binary-encounter-Bethe (BEB) theory on G0W0 levels//ωB97X-D3(BJ) gives gaseous P(SiH3)3 (name: tris(silyl)phosphine) (remark: not checked against measurements) a total electron-impact ionization cross section at 70 eV of 17.8 Å², a total electron-impact ionization cross section at 100 eV of 16.3 Å², a total electron-impact ionization cross section at 200 eV of 11.9 Å², a total electron-impact ionization cross section at 500 eV of 6.51 Å² and a total electron-impact ionization cross section at 1000 eV of 3.83 Å². binary-encounter-Bethe (BEB) theory on G0W0 levels//ωB97X-D3(BJ) predicts that gaseous SiCl2(py) (name: dichloro(pyridine)silicon) (remark: not checked against measurements) has a total electron-impact ionization cross section at 70 eV of 23.8 Å², a total electron-impact ionization cross section at 100 eV of 22.8 Å², a total electron-impact ionization cross section at 200 eV of 17.6 Å², a total electron-impact ionization cross section at 500 eV of 10.1 Å² and a total electron-impact ionization cross section at 1000 eV of 6.08 Å². binary-encounter-Bethe (BEB) theory on G0W0 levels//ωB97X-D3(BJ) predicts that gaseous MnI2 (name: manganese diiodide) (remark: not checked against measurements) has a total electron-impact ionization cross section at 70 eV of 14.2 Å², a total electron-impact ionization cross section at 100 eV of 13.2 Å², a total electron-impact ionization cross section at 200 eV of 9.96 Å², a total electron-impact ionization cross section at 500 eV of 5.72 Å² and a total electron-impact ionization cross section at 1000 eV of 3.45 Å². binary-encounter-Bethe (BEB) theory on G0W0 levels//ωB97X-D3(BJ) predicts that gaseous chd (name: 1,3-cyclohexadiene) (remark: not checked against measurements) has a total electron-impact ionization cross section at 70 eV of 15.4 Å², a total electron-impact ionization cross section at 100 eV of 14.9 Å², a total electron-impact ionization cross section at 200 eV of 11.7 Å², a total electron-impact ionization cross section at 500 eV of 6.78 Å² and a total electron-impact ionization cross section at 1000 eV of 4.09 Å². binary-encounter-Bethe (BEB) theory on G0W0 levels//ωB97X-D3(BJ) gives gaseous Sc(vinyl)3 (name: trivinylscandium) (remark: not checked against measurements) a total electron-impact ionization cross section at 70 eV of 20.2 Å², a total electron-impact ionization cross section at 100 eV of 19.4 Å², a total electron-impact ionization cross section at 200 eV of 15.2 Å², a total electron-impact ionization cross section at 500 eV of 8.80 Å² and a total electron-impact ionization cross section at 1000 eV of 5.32 Å². binary-encounter-Bethe (BEB) theory on G0W0 levels//ωB97X-D3(BJ) gives gaseous CoH(CO)2 (name: dicarbonylhydridocobalt) (remark: not checked against measurements) a total electron-impact ionization cross section at 70 eV of 9.91 Å², a total electron-impact ionization cross section at 100 eV of 10.3 Å², a total electron-impact ionization cross section at 200 eV of 9.17 Å², a total electron-impact ionization cross section at 500 eV of 6.03 Å² and a total electron-impact ionization cross section at 1000 eV of 3.85 Å². binary-encounter-Bethe (BEB) theory on G0W0 levels//ωB97X-D3(BJ) predicts that gaseous PH2(OiPr) (name: isopropoxyphosphine) (remark: not checked against measurements) has a total electron-impact ionization cross section at 70 eV of 14.5 Å², a total electron-impact ionization cross section at 100 eV of 14.1 Å², a total electron-impact ionization cross section at 200 eV of 11.2 Å², a total electron-impact ionization cross section at 500 eV of 6.52 Å² and a total electron-impact ionization cross section at 1000 eV of 3.94 Å². binary-encounter-Bethe (BEB) theory on G0W0 levels//ωB97X-D3(BJ) predicts that gaseous PMe2(NCO) (name: (isocyanato)dimethylphosphine) (remark: not checked against measurements) has a total electron-impact ionization cross section at 70 eV of 14.3 Å², a total electron-impact ionization cross section at 100 eV of 14.1 Å², a total electron-impact ionization cross section at 200 eV of 11.2 Å², a total electron-impact ionization cross section at 500 eV of 6.64 Å² and a total electron-impact ionization cross section at 1000 eV of 4.03 Å². binary-encounter-Bethe (BEB) theory on G0W0 levels//ωB97X-D3(BJ) predicts that gaseous GeBr2I (name: dibromoiodogermyl radical) (remark: not checked against measurements) has a total electron-impact ionization cross section at 70 eV of 17.4 Å², a total electron-impact ionization cross section at 100 eV of 15.9 Å², a total electron-impact ionization cross section at 200 eV of 11.6 Å², a total electron-impact ionization cross section at 500 eV of 6.35 Å² and a total electron-impact ionization cross section at 1000 eV of 3.74 Å². binary-encounter-Bethe (BEB) theory on G0W0 levels//ωB97X-D3(BJ) predicts that gaseous GaMe2Et (name: ethyldimethylgallium) (remark: not checked against measurements) has a total electron-impact ionization cross section at 70 eV of 16.1 Å², a total electron-impact ionization cross section at 100 eV of 15.6 Å², a total electron-impact ionization cross section at 200 eV of 12.4 Å², a total electron-impact ionization cross section at 500 eV of 7.47 Å² and a total electron-impact ionization cross section at 1000 eV of 4.62 Å². binary-encounter-Bethe (BEB) theory on G0W0 levels//ωB97X-D3(BJ) predicts that gaseous RuHCl (name: chlorohydridoruthenium) (remark: not checked against measurements; a ground state's spin is unsure) has a total electron-impact ionization cross section at 70 eV of 9.76 Å², a total electron-impact ionization cross section at 100 eV of 9.41 Å², a total electron-impact ionization cross section at 200 eV of 7.44 Å², a total electron-impact ionization cross section at 500 eV of 4.38 Å² and a total electron-impact ionization cross section at 1000 eV of 2.66 Å². binary-encounter-Bethe (BEB) theory on G0W0 levels//ωB97X-D3(BJ) gives gaseous FeBr(CO)3 (name: bromotricarbonyliron) (remark: not checked against measurements; a ground state's spin is unsure) a total electron-impact ionization cross section at 70 eV of 16.3 Å², a total electron-impact ionization cross section at 100 eV of 16.6 Å², a total electron-impact ionization cross section at 200 eV of 14.3 Å², a total electron-impact ionization cross section at 500 eV of 9.01 Å² and a total electron-impact ionization cross section at 1000 eV of 5.64 Å². binary-encounter-Bethe (BEB) theory on G0W0 levels//ωB97X-D3(BJ) predicts that gaseous Ge(CH2Ph)Cl3 (name: (benzyl)trichlorogermane) (remark: not checked against measurements) has a total electron-impact ionization cross section at 70 eV of 29.6 Å², a total electron-impact ionization cross section at 100 eV of 28.4 Å², a total electron-impact ionization cross section at 200 eV of 22.0 Å², a total electron-impact ionization cross section at 500 eV of 12.7 Å² and a total electron-impact ionization cross section at 1000 eV of 7.62 Å². binary-encounter-Bethe (BEB) theory on G0W0 levels//ωB97X-D3(BJ) gives gaseous BMe2(NHMe) (name: dimethyl(methylamino)borane) (remark: not checked against measurements) a total electron-impact ionization cross section at 70 eV of 14.1 Å², a total electron-impact ionization cross section at 100 eV of 13.7 Å², a total electron-impact ionization cross section at 200 eV of 10.7 Å², a total electron-impact ionization cross section at 500 eV of 6.25 Å² and a total electron-impact ionization cross section at 1000 eV of 3.78 Å². binary-encounter-Bethe (BEB) theory on G0W0 levels//ωB97X-D3(BJ) gives gaseous InMe2Et (name: ethyldimethylindium) (remark: not checked against measurements) a total electron-impact ionization cross section at 70 eV of 17.7 Å², a total electron-impact ionization cross section at 100 eV of 17.1 Å², a total electron-impact ionization cross section at 200 eV of 13.6 Å², a total electron-impact ionization cross section at 500 eV of 8.06 Å² and a total electron-impact ionization cross section at 1000 eV of 4.92 Å². binary-encounter-Bethe (BEB) theory on G0W0 levels//ωB97X-D3(BJ) predicts that gaseous As(SiMe3)Cl2 (name: dichloro(trimethylsilyl)arsine) (remark: not checked against measurements) has a total electron-impact ionization cross section at 70 eV of 24.1 Å², a total electron-impact ionization cross section at 100 eV of 22.8 Å², a total electron-impact ionization cross section at 200 eV of 17.4 Å², a total electron-impact ionization cross section at 500 eV of 9.83 Å² and a total electron-impact ionization cross section at 1000 eV of 5.86 Å². binary-encounter-Bethe (BEB) theory on G0W0 levels//ωB97X-D3(BJ) predicts that gaseous Te(SH) (name: (sulfanyl)tellurium) (remark: not checked against measurements) has a total electron-impact ionization cross section at 70 eV of 9.91 Å², a total electron-impact ionization cross section at 100 eV of 8.98 Å², a total electron-impact ionization cross section at 200 eV of 6.45 Å², a total electron-impact ionization cross section at 500 eV of 3.50 Å² and a total electron-impact ionization cross section at 1000 eV of 2.05 Å². binary-encounter-Bethe (BEB) theory on G0W0 levels//ωB97X-D3(BJ) predicts that gaseous Mo(PF3)5 (name: pentakis(trifluorophosphine)molybdenum) (remark: not checked against measurements) has a total electron-impact ionization cross section at 70 eV of 33.1 Å², a total electron-impact ionization cross section at 100 eV of 34.8 Å², a total electron-impact ionization cross section at 200 eV of 31.1 Å², a total electron-impact ionization cross section at 500 eV of 20.2 Å² and a total electron-impact ionization cross section at 1000 eV of 12.7 Å². binary-encounter-Bethe (BEB) theory on G0W0 levels//ωB97X-D3(BJ) predicts that gaseous Pd(PF3)2 (name: bis(trifluorophosphine)palladium) (remark: not checked against measurements) has a total electron-impact ionization cross section at 70 eV of 17.7 Å², a total electron-impact ionization cross section at 100 eV of 18.4 Å², a total electron-impact ionization cross section at 200 eV of 16.3 Å², a total electron-impact ionization cross section at 500 eV of 10.5 Å² and a total electron-impact ionization cross section at 1000 eV of 6.61 Å². binary-encounter-Bethe (BEB) theory on Hartree-Fock orbitals with an ωB97M-V threshold gives gaseous YPhCl2 (name: dichloro(phenyl)yttrium) (remark: not checked against measurements) a total electron-impact ionization cross section at 70 eV of 22.6 Å², a total electron-impact ionization cross section at 100 eV of 21.8 Å², a total electron-impact ionization cross section at 200 eV of 17.1 Å², a total electron-impact ionization cross section at 500 eV of 9.92 Å² and a total electron-impact ionization cross section at 1000 eV of 5.99 Å². binary-encounter-Bethe (BEB) theory on G0W0 levels//ωB97X-D3(BJ) gives gaseous GeH3(NiPr2) (name: (diisopropylamino)germane) (remark: not checked against measurements) a total electron-impact ionization cross section at 70 eV of 24.9 Å², a total electron-impact ionization cross section at 100 eV of 23.9 Å², a total electron-impact ionization cross section at 200 eV of 18.6 Å², a total electron-impact ionization cross section at 500 eV of 10.8 Å² and a total electron-impact ionization cross section at 1000 eV of 6.47 Å². binary-encounter-Bethe (BEB) theory on G0W0 levels//ωB97X-D3(BJ) gives gaseous VCl3(NiPr2) (name: trichloro(diisopropylamido)vanadium) (remark: not checked against measurements) a total electron-impact ionization cross section at 70 eV of 33.1 Å², a total electron-impact ionization cross section at 100 eV of 32.1 Å², a total electron-impact ionization cross section at 200 eV of 25.4 Å², a total electron-impact ionization cross section at 500 eV of 14.9 Å² and a total electron-impact ionization cross section at 1000 eV of 9.00 Å². binary-encounter-Bethe (BEB) theory on G0W0 levels//ωB97X-D3(BJ) predicts that gaseous AsH(SiH3) (name: hydrido(silyl)arsenic) (remark: not checked against measurements) has a total electron-impact ionization cross section at 70 eV of 9.41 Å², a total electron-impact ionization cross section at 100 eV of 8.58 Å², a total electron-impact ionization cross section at 200 eV of 6.19 Å², a total electron-impact ionization cross section at 500 eV of 3.37 Å² and a total electron-impact ionization cross section at 1000 eV of 1.98 Å². binary-encounter-Bethe (BEB) theory on G0W0 levels//ωB97X-D3(BJ) predicts that gaseous Te(tBu)Cl (name: (tert-butyl)chlorotellurium) (remark: not checked against measurements) has a total electron-impact ionization cross section at 70 eV of 20.7 Å², a total electron-impact ionization cross section at 100 eV of 19.6 Å², a total electron-impact ionization cross section at 200 eV of 14.9 Å², a total electron-impact ionization cross section at 500 eV of 8.48 Å² and a total electron-impact ionization cross section at 1000 eV of 5.07 Å². binary-encounter-Bethe (BEB) theory on G0W0 levels//ωB97X-D3(BJ) predicts that gaseous Ni(CO)3 (name: tricarbonylnickel) (remark: not checked against measurements) has a total electron-impact ionization cross section at 70 eV of 12.5 Å², a total electron-impact ionization cross section at 100 eV of 13.1 Å², a total electron-impact ionization cross section at 200 eV of 11.8 Å², a total electron-impact ionization cross section at 500 eV of 7.89 Å² and a total electron-impact ionization cross section at 1000 eV of 5.07 Å². binary-encounter-Bethe (BEB) theory on G0W0 levels//ωB97X-D3(BJ) predicts that gaseous thiophene (remark: not checked against measurements) has a total electron-impact ionization cross section at 70 eV of 13.1 Å², a total electron-impact ionization cross section at 100 eV of 12.6 Å², a total electron-impact ionization cross section at 200 eV of 9.74 Å², a total electron-impact ionization cross section at 500 eV of 5.61 Å² and a total electron-impact ionization cross section at 1000 eV of 3.37 Å². binary-encounter-Bethe (BEB) theory on Hartree-Fock orbitals with an ωB97M-V threshold predicts that gaseous Mg(EtCp)F (name: (ethylcyclopentadienyl)fluoromagnesium) (remark: not checked against measurements) has a total electron-impact ionization cross section at 70 eV of 18.1 Å², a total electron-impact ionization cross section at 100 eV of 17.8 Å², a total electron-impact ionization cross section at 200 eV of 14.4 Å², a total electron-impact ionization cross section at 500 eV of 8.52 Å² and a total electron-impact ionization cross section at 1000 eV of 5.19 Å². binary-encounter-Bethe (BEB) theory on G0W0 levels//ωB97X-D3(BJ) gives gaseous C2HCl3 (name: trichloroethylene) (remark: not checked against measurements) a total electron-impact ionization cross section at 70 eV of 14.1 Å², a total electron-impact ionization cross section at 100 eV of 13.6 Å², a total electron-impact ionization cross section at 200 eV of 10.6 Å², a total electron-impact ionization cross section at 500 eV of 6.08 Å² and a total electron-impact ionization cross section at 1000 eV of 3.65 Å². binary-encounter-Bethe (BEB) theory on G0W0 levels//ωB97X-D3(BJ) gives gaseous In(SiMe3)Cl2 (name: dichloro(trimethylsilyl)indium) (remark: not checked against measurements) a total electron-impact ionization cross section at 70 eV of 24.0 Å², a total electron-impact ionization cross section at 100 eV of 23.0 Å², a total electron-impact ionization cross section at 200 eV of 18.0 Å², a total electron-impact ionization cross section at 500 eV of 10.5 Å² and a total electron-impact ionization cross section at 1000 eV of 6.36 Å². binary-encounter-Bethe (BEB) theory on G0W0 levels//ωB97X-D3(BJ) gives gaseous AlCl(OEt) (name: chloro(ethoxo)aluminium) (remark: not checked against measurements) a total electron-impact ionization cross section at 70 eV of 14.0 Å², a total electron-impact ionization cross section at 100 eV of 13.5 Å², a total electron-impact ionization cross section at 200 eV of 10.5 Å², a total electron-impact ionization cross section at 500 eV of 6.12 Å² and a total electron-impact ionization cross section at 1000 eV of 3.69 Å². binary-encounter-Bethe (BEB) theory on G0W0 levels//ωB97X-D3(BJ) predicts that gaseous FeBr (name: iron monobromide) (remark: not checked against measurements; a ground state's spin is unsure) has a total electron-impact ionization cross section at 70 eV of 8.44 Å², a total electron-impact ionization cross section at 100 eV of 8.03 Å², a total electron-impact ionization cross section at 200 eV of 6.35 Å², a total electron-impact ionization cross section at 500 eV of 3.85 Å² and a total electron-impact ionization cross section at 1000 eV of 2.38 Å². binary-encounter-Bethe (BEB) theory on G0W0 levels//ωB97X-D3(BJ) predicts that gaseous Hf(NMe2)3(OMe) (name: tris(dimethylamido)(methoxo)hafnium) (remark: not checked against measurements) has a total electron-impact ionization cross section at 70 eV of 36.6 Å², a total electron-impact ionization cross section at 100 eV of 35.6 Å², a total electron-impact ionization cross section at 200 eV of 28.2 Å², a total electron-impact ionization cross section at 500 eV of 16.6 Å² and a total electron-impact ionization cross section at 1000 eV of 10.0 Å².